Calculated properties

r2SCAN+rVV10 gives an O dangling bond (backed by two Hf) with added H near the interface of amorphous HfO2 on monolayer WSe2 (1.2 Å into the amorphous HfO2 from interface 2) (remark: one site in one model; a lower structure may be missing; not checked against measurements) a passivation reaction energy (negative if exothermic) exchanging atoms with H2 molecules (Fermi level at mid-gap of monolayer WSe2) of -1.21 eV.